Calculations on a complex of boron at the carbon position and the hydrogen interstitial in 3C-carborundum (3C polytype, charge +1, spin 1/2, about C2v symmetry, nucleus: C with 4 Si at 1.88 to 1.90 Å, 3.1 Å from the atom with the most spin, mean of 2 alike) with r2SCAN on HSE06 geometries (remark: probably depends on the cell's size) yield a net spin on the atom (in its Voronoi cell) of 0.064 electrons.
Calculations on a complex of lanthanum at the hafnium position and niobium at the hafnium position in baddeleyite-type hafnium(IV) oxide (charge +1, spin 1/2, about C1 symmetry, nucleus: Nb with 7 O at 1.87 to 2.27 Å, part of the defect, 4.62 Å from the atom with the most spin) with DD-PBE0 on HSE06 geometries yield a net spin on the atom (in its Voronoi cell) of 0.000 electrons.